First-principles data

Within r²SCAN, a Ga atom (bonded to 4 O; 2.68 Å from the defect) at an O vacancy with two H 2.7 and 4.2 Å away (charge +2; as one H on metal and a hydroxyl; the missing O was bonded to 3 Ga; the metals nearest to the vacant site are Ga at 2.0 Å, Ga at 2.1 Å, Ga at 2.4 Å, Ga at 2.8 Å and Ga at 3.4 Å) in a-GaZnO (Ga:Zn = 5:1) (remark: such values missed their lab check; a learned potential made the glass) is found to have a ⁷¹Ga quadrupole coupling C_Q (eQV_zz/h) of 16.0 MHz and an EFG tensor asymmetry of 0.74.
Within r²SCAN, a Ga atom (bonded to 5 O at 1.90 to 2.03 Å) (the higher in coupling of 2 such) in a-InGaO (In:Ga = 1:5) (sample 3, generated by quenching, no defect introduced) (remark: such values missed their lab check; a learned potential made the glass) is found to have a ⁷¹Ga quadrupole coupling C_Q (eQV_zz/h) of -14.8 MHz and an EFG tensor asymmetry of 0.79.
Within r²SCAN, a Ga atom (bonded to 4 O; 2.54 Å from the defect) at interstitial H (charge -1; as a hydroxyl; nearest metals Ga at 2.4 Å, Ga at 2.4 Å, Ga at 2.5 Å, Ga at 3.0 Å and Ga at 3.2 Å) in amorphous Ga2O3 (remark: such values missed their lab check; a learned potential made the glass; metals trap two of the electrons) is found to have a ⁷¹Ga quadrupole coupling C_Q (eQV_zz/h) of 17.8 MHz and an EFG tensor asymmetry of 0.75.